Compound  Space group  Case  Functional  Total energy per atom referenced to zero strain [meV/atom]  Average in-plane stress (σxx + σyy)/2 (tensile > 0) [GPa]
wurtzite aluminium antimonide  P63mc  (10-10) biaxial strain, ε∥ = +2%, ε⊥ = 0  DFT-PBE  8.571  2.209